With r2SCAN, we obtain for aluminum-doped antipolar orthorhombic Pbca ZrO$_{2}$ with 12.5% of cation sites taken by Al, 3.12% of O sites vacant for charge compensation and dopants filling consecutive adjacent cation planes normal to the polar-phase c axis (stress-free, Zr28Al4O62 cell) (remark: not checked against measurements) a shortest pseudocubic lattice parameter of 5.016 Å, an intermediate pseudocubic lattice parameter of 5.050 Å and a longest pseudocubic lattice parameter of 5.225 Å.

With r2SCAN-D4//ωB97X-D3(BJ), we obtain for gaseous Rh(OOH)F5 (remark: spin-contaminated; a ground state's spin is unsure; a species has a lower, rearranged form) an energy of the quartet relative to the doublet of -3.6 kJ/mol.

Calculations on gaseous Ca2(iPr-guan)4 (from the crystal with space group P-1, 2 formula units per primitive cell, hypothetical packing copied from the Sr analogue) with rev-vdW-DF2 yield a dipole moment of 1.81 D, a mean distance between bonded calcium and nitrogen atoms of 2.499 Å, a mean distance between bonded calcium and carbon atoms of 2.952 Å and an average bridged Ca–Ca distance of 3.374 Å.

Calculations on gaseous BEtCl2 (name: dichloro(ethyl)borane) with G0W0@ωB97X-D3(BJ)//ωB97X-D3(BJ) yield an ionization energy of occupied level 7, counted from the highest, degenerate levels grouped of 14.8 eV, an ionization energy of occupied level 8, counted from the highest, degenerate levels grouped of 15.7 eV and an ionization energy of occupied level 9, counted from the highest, degenerate levels grouped of 17.1 eV.

Calculations on the reaction Ir(EtCp)(chd)(g) + 39/2 O3(g) → Ir(s) + C6H6(g) + 7 CO2(g) + 39/2 O2(g) + 11/2 H2O(g) (chd: 1,3-cyclohexadiene) with r2SCAN+rVV10//rev-vdW-DF2 (remark: this method missed its lab check, putting depositions too far uphill) yield a ΔE$_{elec}$ of reaction of -75.99 eV, a ΔG at 200 °C with each gas at 1 bar of -84.43 eV, a ΔG at 300 °C with each gas at 1 bar of -86.25 eV and a ΔG at 400 °C with each gas at 1 bar of -88.03 eV.

With HSE06, we obtain for the $\mathrm{F_{O}}$–$\mathrm{Lu_{Hf}}$ center in monoclinic hafnium oxide (on the O site with 3 Hf neighbours at a mean 2.08 Å, net spin 0 μB at charge 0 and 1 μB at charge -1) (remark: depends on the cell's size; the host also self-traps holes; such values missed their lab check) an emission linewidth at 0 K for hole capture by the -1 charge state of 0.54 eV.

With PBEsol on HSE06 geometries, we obtain for a $\mathrm{Se_{O}}$ center in monoclinic zirconia (charge +3, spin 1/2, on the O site with 3 Zr at a mean 2.09 Å, about C1 symmetry, nucleus: Zr with 7 O at 2.03 to 2.30 Å and 1 Se at 3.54 Å, 3.54 Å from the atom with the most spin) (remark: this charge is never the stable one; the isotropic part lacks core polarization) an axial hyperfine parameter b of ⁹¹Zr (defined by A∥ = a + 2b) of -1.55 MHz.

With LAK on r2SCAN geometries, we obtain for a Zn atom (bonded to 4 O; 3.71 Å from the defect) at an O vacancy (charge +2; the missing O was bonded to 3 Ga; nearest metals Ga at 1.5 Å, Ga at 2.0 Å, Ga at 2.8 Å, Ga at 3.0 Å and Ga at 3.4 Å) in non-crystalline Ga-Zn oxide of metal composition Ga:Zn = 5:1 (remark: such values missed their lab check; a learned potential made the glass; the sign means little, as η is near 1) a ⁶⁷Zn NMR quadrupolar coupling parameter C_Q of 39.1 MHz.

Calculations on germanium (100)-(2×1) with a single chlorine on each dimer atom, after 3.1 Cl per nm² are replaced by fluorine (1.28 nm² cell) with rev-vdW-DF2//r2SCAN+rVV10 (remark: r2SCAN+rVV10 missed its lab check on level shifts) yield a surface-modification-induced change in vacuum level relative to the electrostatic potential at the slab center of 0.32 eV.

Calculations on a regular Si-Si bond with added 2 H near the interface of SiO2 on Si0.5Ge0.5(001) strained to Si (1.6 Å into the Si0.5Ge0.5 from interface 1) with HISS (remark: one site in one model; one charge is only metastable; the passivant doesn't stay bonded at the defect; the defect moves or rebonds away from this site; its rebonding leaves an atom further out short of a bond; its depth differs with its charge; the same calculation in HSE06 missed its lab check) yield a Fermi level position above the Si$_{0.5}$Ge$_{0.5}$ VBM where the stable charge state changes between +2 and +1 of -0.36 eV.

With rev-vdW-DF2, we obtain for an ordered monolayer of the phosphonic acid C12H11O3P (R-PO(OH)2 → RPO3H* + H*, R = biphenyl-4-yl, H* on a surface anion) on adsorbate-free AlN(10-10) (2.59 molecules per nm², 2 per cell) (remark: protons moved, so the layer isn't quite the equation's product) an average number of bonds formed with the substrate of 2 per molecule and a mean bond length between adsorbate O and surface Al of 1.75 Å.

With PBE0-D3(BJ)/SMD//B3LYP-D4 with no outer waters and a literature proton hydration energy, we obtain for [Cr(C$_{2}$H$_{8}$N$_{2}$)(H$_{2}$O)$_{4}$]³⁺(aq) ⇌ [Cr(C$_{2}$H$_{8}$N$_{2}$)(OH)(H$_{2}$O)$_{3}$]²⁺(aq) + H⁺(aq) (ligand, in any protonation state: ethylenediamine) (remark: the same calculation in ωB97M-V/SMD missed its lab check; the method's mean absolute error on like measurements is 4.1 log units) a pKa value at 25 °C of -1.3.

Calculations on a Cl atom (bonded to Al of the surface) of intact adsorbed SiH3Cl on clean α-Al$_{2}$O$_{3}$(0001) (coverage 0.73 per nm²) with r2SCAN+rVV10 (remark: partly dissociated, with a bond stretched by over 18%; at best metastable, as a reacted form is lower; a bond of the surface opens) yield a Cl(adsorbate)-Al(surface) bond distance of 2.20 Å and a vertical offset Δz from the highest non-H atom of the pre-adsorption surface of 2.5 Å.

With HSE06, we obtain for Ge on Ga's site in GaAl3P4 (space group P-43m) (an ordered alloy) (remark: this method missed its lab check on levels) an emission linewidth at room temperature for hole capture by the 0 charge state of 0.22 eV.

With r2SCAN, we obtain for an Ge atom dissolved interstitially in amorphous AlN (charge 0, mean over cells' lowest sites) (remark: this method missed its lab check; a learned potential made the glass) a distance from Ge to its nearest neighbor of 1.93 Å.

With r2SCAN molecular dynamics, we obtain for the recoil ejection of SiF from the surface of HF/Si(100) at a coverage of 1.7 HF per nm² (starting from the clean p(2×2) buckled-dimer surface) (kick along the outward normal to the group SiF as a whole, which has 3 Si-Si bonds to the surface and whose Si lies 1.50 Å below the highest atom, 1.18 nm² cell at 0 K, one trajectory after a recoil of 8.453 eV) a peak restoring force on the SiF group of 4.42 eV/Å, a height gain of the SiF at peak restoring force of 1.11 Å, an angle of departure from the surface normal as the recoiling SiF comes clear of 43 °, a translational kinetic energy of SiF parallel to the surface at the moment of escape of 0.50 eV, a kinetic energy of the SiF group about its centre of mass as it comes free of 0.06 eV and a total kinetic energy of the slab atoms at the moment the SiF comes clear of 0.57 eV.